DFT results

## isolated neutral Na–Si atom pair, lowest electronic state found, relative to the separate atoms
scalar-relativistic Hartree-Fock results
remark: not checked against measurements
pair interaction energy at an interatomic distance of 1.4 Å: 10.67 eV
pair interaction energy at an interatomic distance of 1.5 Å: 8.024 eV
pair interaction energy at an interatomic distance of 1.6 Å: 5.932 eV
pair interaction energy at an interatomic distance of 1.8 Å: 2.869 eV
pair interaction energy at an interatomic distance of 2 Å: 0.956 eV
pair interaction energy at an interatomic distance of 2.2 Å: -0.129 eV

## an isolated pair of neutral H and Au atoms, lowest electronic state found, relative to the separate atoms
scalar-relativistic LDA results
remark: not checked against measurements
pair interaction energy at an interatomic distance of 1.3 Å: -3.084 eV

## an isolated pair of neutral Li and Ag atoms, lowest electronic state found, relative to the separate atoms
scalar-relativistic Hartree-Fock results
remark: not checked against measurements
pair interaction energy at an interatomic distance of 1.4 Å: 5.599 eV
pair interaction energy at an interatomic distance of 1.5 Å: 3.772 eV
pair interaction energy at an interatomic distance of 1.6 Å: 2.499 eV
pair interaction energy at an interatomic distance of 1.8 Å: 0.936 eV
pair interaction energy at an interatomic distance of 2 Å: 0.116 eV

## isolated neutral Ca–Cu atom pair, lowest electronic state found, relative to the separate atoms
scalar-relativistic LDA results
remark: not checked against measurements
pair interaction energy at an interatomic distance of 1.8 Å: 0.313 eV
pair interaction energy at an interatomic distance of 2 Å: -1.107 eV
pair interaction energy at an interatomic distance of 2.2 Å: -1.787 eV

## isolated neutral C–Hg atom pair, lowest electronic state found, relative to the separate atoms
scalar-relativistic MP2 results
remark: not checked against measurements
pair interaction energy at an interatomic distance of 1.1 Å: 33.86 eV
pair interaction energy at an interatomic distance of 1.2 Å: 20.86 eV
pair interaction energy at an interatomic distance of 1.3 Å: 12.64 eV
pair interaction energy at an interatomic distance of 1.4 Å: 7.462 eV
pair interaction energy at an interatomic distance of 1.5 Å: 4.097 eV
pair interaction energy at an interatomic distance of 1.6 Å: 2.085 eV

## isolated neutral Ti–Se atom pair, lowest electronic state found, relative to the separate atoms
scalar-relativistic ωB97M-V results
remark: not checked against measurements
pair interaction energy at an interatomic distance of 0.6 Å: 714.1 eV
pair interaction energy at an interatomic distance of 0.7 Å: 435.3 eV
pair interaction energy at an interatomic distance of 0.8 Å: 277.4 eV
pair interaction energy at an interatomic distance of 0.9 Å: 178.3 eV
pair interaction energy at an interatomic distance of 1 Å: 114.3 eV
pair interaction energy at an interatomic distance of 1.1 Å: 73.05 eV

## isolated neutral Ne–Hg atom pair, lowest electronic state found, relative to the separate atoms
scalar-relativistic MP2 results
remark: not checked against measurements
pair interaction energy at an interatomic distance of 1.2 Å: 44.35 eV
pair interaction energy at an interatomic distance of 1.3 Å: 29.00 eV
pair interaction energy at an interatomic distance of 1.4 Å: 19.13 eV
pair interaction energy at an interatomic distance of 1.5 Å: 12.76 eV
pair interaction energy at an interatomic distance of 1.6 Å: 8.608 eV
pair interaction energy at an interatomic distance of 1.8 Å: 4.053 eV

## isolated neutral Cl–Te atom pair, lowest electronic state found, relative to the separate atoms
scalar-relativistic MP2 results
remark: not checked against measurements
pair interaction energy at an interatomic distance of 0.4 Å: 2934.1 eV
pair interaction energy at an interatomic distance of 0.45 Å: 2135.3 eV
pair interaction energy at an interatomic distance of 0.5 Å: 1601.9 eV
pair interaction energy at an interatomic distance of 0.6 Å: 951.8 eV
pair interaction energy at an interatomic distance of 0.7 Å: 568.7 eV
pair interaction energy at an interatomic distance of 0.8 Å: 353.6 eV

## isolated neutral Zr–Re atom pair, lowest electronic state found, relative to the separate atoms
scalar-relativistic CCSD(T) results
remark: not checked against measurements; lacks spin-orbit coupling, which matters here
pair interaction energy at an interatomic distance of 1.8 Å: -1.006 eV

## isolated neutral In–W atom pair, lowest electronic state found, relative to the separate atoms
scalar-relativistic CCSD(T) results
remark: not checked against measurements; lacks spin-orbit coupling, which matters here; less sure, as one determinant describes the pair poorly
pair interaction energy at an interatomic distance of 1.8 Å: 9.632 eV

## isolated neutral Se–Lu atom pair, lowest electronic state found, relative to the separate atoms
scalar-relativistic MP2 results
remark: not checked against measurements
pair interaction energy at an interatomic distance of 1.1 Å: 121.0 eV
pair interaction energy at an interatomic distance of 1.2 Å: 77.77 eV
pair interaction energy at an interatomic distance of 1.4 Å: 32.23 eV
pair interaction energy at an interatomic distance of 1.5 Å: 20.20 eV
pair interaction energy at an interatomic distance of 1.6 Å: 11.70 eV
pair interaction energy at an interatomic distance of 1.8 Å: 1.892 eV

## isolated neutral Cs–Pb atom pair, lowest electronic state found, relative to the separate atoms
scalar-relativistic ωB97M-V results
remark: not checked against measurements
pair interaction energy at an interatomic distance of 0.4 Å: 9431.7 eV
pair interaction energy at an interatomic distance of 0.45 Å: 6641.4 eV
pair interaction energy at an interatomic distance of 0.5 Å: 4837.7 eV
pair interaction energy at an interatomic distance of 0.6 Å: 2707.7 eV
pair interaction energy at an interatomic distance of 0.7 Å: 1583.7 eV
pair interaction energy at an interatomic distance of 0.8 Å: 976.8 eV